r2SCAN predicts that MgIr2Al [P4/mmm] has a field gradient Vzz (Ir) of 0.67 ×10²¹ V/m² and a field gradient's asymmetry (Ir) of 0.27. r²SCAN + spin-orbit coupling predicts that Nb2Co3Ge [P63/mmc] has a magnetic anisotropy constant of -2.41 MJ/m³ and a magnetic anisotropy energy of -0.41 meV per magnetic atom. r2SCAN predicts that the Mössbauer signal from 193Ir nuclei in Ga$_5$IrSr [P4/mmm, no. 123] has a quadrupole splitting (Ir) of 0.36 mm/s, a field gradient Vzz (Ir) of 2.32 ×10²¹ V/m² and a field gradient's asymmetry (Ir) of 0.00. r2SCAN predicts that CaF$_6$Ir [R$\bar{3}$, no. 148] has a sizes of spin moments (with spin-orbit coupling, Ir) of 0.09 μB and a net spin moment (with spin-orbit coupling) of 0.17 μB per formula unit.